Simulation summary

amorphous InGaZnO₄ with a low mass density of 5.53 g cm⁻³, O atom (bonded to 1 In, 1 Ga and 2 Zn; 3.44 Å from the defect) at an O vacancy holding two H (charge +2; as one H on metal and a hydroxyl; the missing O was bonded to 4 In; nearest metals In at 2.3 Å, In at 2.3 Å, In at 2.3 Å, In at 2.6 Å and Ga at 3.6 Å)
functional: DFT-r2SCAN
remark: such values missed their lab check; a learned potential made the glass
quadrupole coupling C_Q of ¹⁷O: 2.86 MHz
field-gradient asymmetry η: 0.12

a-SiO₂ with a surface Si-CH₃ concentration of 4.1 × 10¹⁴ cm⁻², etch step (*O)3Si(CH3) + HF(g) + HF(g) → (*O)2SiF(CH3) + *OH + HF(g) (HF breaking the Si-O back bond, with a second HF as the proton's relay), surface Si with pre-reaction bonds to O of 1.61, 1.64 and 1.66 Å and to C of 1.84 Å, of which the 1.66 Å one breaks, lateral cell area 1.45 nm²
functional: r2SCAN+rVV10
remark: not checked against measurements; a better way to the gas may need less; may include the release of crowding strain; one patch of a glass that a learned potential made; one site of one small amorphous model
desorption energy of the gaseous product: 0.40 eV